DFT results

Calculations on aqueous-phase Ge–O bond scission by HF + H3O⁺ in the GeO2 model cluster GeF3-OGe(OH)3 (3 further explicit waters, etchant at 1 mol/L, its parts already together, an alternative to the lowest path found, associative path) with r2SCAN-D4/SMD//B3LYP-D4 (remark: this method missed its lab check; rough, as a constrained structure stands in for a saddle) yield a Gibbs free energy barrier at 25 °C (largest rise from the reactants or any preceding minimum) of 39.3 kJ mol⁻¹.

With B2GP-PLYP-D3(BJ)//ωB97X-D3(BJ), we obtain for the gas-phase DEA reaction POF3 + e⁻ → PF3 + O⁻ (remark: not checked against measurements) a thermodynamic threshold (T = 0 K) of 4.13 eV.

Calculations on the reaction Ru(EtCp)(NC4H4) → C11H12NRu* + H* (by C-H scission; Ru(EtCp)(NC4H4) = (ethylcyclopentadienyl)(pyrrolyl)ruthenium) on bare Ru(0001) (1.01 nm² cell, gas at 10 Pa) with transition-state theory on rev-vdW-DF2//r2SCAN+rVV10 (remark: this method missed its lab check on sticking probabilities; crowded by its periodic images; with estimated vibrations) yield a lg(k_rev/s⁻¹), T = 250 °C of 7.5 and a log10 of the probability of reaction per gas-surface collision at 250 °C of 0.0.

Calculations on rocksalt-structured Al0.75Sc0.25N with substitutional Hf (6.25% of cation sites) and charge-compensating cation vacancies (2.08% of cation sites) (stress-free, one quasi-random Al32Sc12Hf3N48 cell) with r²SCAN (remark: not checked against measurements) yield an a-axis lattice parameter of 4.219 Å.

Calculations on the reaction Sc(C2H5)Cp2* → ScCp2* + C2H5* on Al/Sc-terminated Al3Sc(111) with RPBE//rev-vdW-DF2 (remark: this method puts whole depositions too far uphill) yield a ΔrE for separately adsorbed species of -0.44 eV.

With r2SCAN+rVV10, we obtain for gadolinium-doped wurtzite Al0.83Sc0.17N (4.17% of cation sites) (stress-free, one quasi-random Al38Sc8Gd2N48 cell) a unit-cell volume per cation site of 22.48 Å^3, a ratio of lattice constants c/a of 1.571 and a ⟨u⟩ of 0.3872.

Calculations on interstitial N in wurtzite GaN [P63mc] (charge 0, Cs symmetry, local vibrational mode: the 3rd highest of 4, in a phonon gap) with r²SCAN (remark: its lab check passed, but had no case like this) yield a ν_harm(¹⁵N) − ν_harm(¹⁴N) for isotopic substitution of the defect N of -6.6 1/cm and a ¹⁴N → ¹⁵N isotope shift of the harmonic frequency for an N atom 1.35 Å from the defect N atom of -4.2 1/cm.

With r2SCAN+rVV10, we obtain for a surface Hf atom (bonded to 6 O, and to F of the adsorbate; 1.2 Å below the adsorbate-free surface's top heavy atom) beside reacted hexafluoroacetylacetone (enol) (split into C5HF6O2 (on Hf) and H (on O)) on bare monoclinic-phase HfO2 (-111) substrate (coverage 0.76 per nm²) (remark: other products may be lower) a shortest Hf–O bond of 2.01 Å, a length of the longest hafnium–oxygen bond of 2.27 Å and a surface–adsorbate Hf–F bond length of 2.48 Å.

With CCSD(T)//ωB97X-D3(BJ), we obtain for the gas-phase dissociation InF3 → InF2 + F (remark: not checked against measurements) a D_0 of 4.43 eV.

Calculations on an isolated pair of neutral Xe and Pb atoms (lowest electronic state found, relative to the separate atoms) with scalar-relativistic PBE0 (remark: not checked against measurements; lacks spin-orbit coupling, which matters here) yield an interatomic potential at 2 Å of 9.988 eV, an interatomic potential at 2.2 Å of 4.908 eV, an interatomic potential at 2.4 Å of 2.299 eV, an interatomic potential at 2.6 Å of 0.981 eV, an interatomic potential at 2.8 Å of 0.341 eV and an interatomic potential at 3 Å of 0.052 eV.

With HSE06, we obtain for Ti_i in 4H-silicon carbide (in the lowest form on its migration path) (remark: the supercell may bias an open shell's anisotropy; not checked against measurements) a lowest principal value of the elastic dipole tensor for q = +2, EF = E_VBM (positive = expansive) of 8.2 eV, an elastic dipole tensor, middle principal component, q = +2, EF at VBM, positive if the defect expands the lattice of 22.6 eV and a largest principal value of the elastic dipole tensor in charge state +2 with the Fermi level at the VBM (positive for lattice expansion) of 22.6 eV.

With ωB97M-V/SMD//B3LYP-D4, we obtain for the aqueous cleavage of the Ga-O bond of Ga(OH)2(H2O)-OSn(OH)3 (a cluster model of an oxide of In, Ga, Zn or Sn, such as IGZO or ITO) by H3PO4 (3 further explicit waters, etchant at 1 mol/L, a path on which the metal first binds the new group) (remark: this method missed its lab check; includes the metal's uptake of water; the metal may hold too few waters; forms with a further bridge, which can be much lower, were left out) an electronic energy of the pre-reaction complex with respect to the separated reactants of -156.2 kJ mol⁻¹, a ΔE_elec of TS1 (Ga–O formation, H transfer) vs. separated reactants of -154.9 kJ mol⁻¹, an electronic energy change from separated reactants to the intermediate in which the metal has gained a ligand other than water and the bond is still intact of -191.4 kJ mol⁻¹ and a ΔE_elec of the product complex vs. separated reactants of -147.8 kJ mol⁻¹.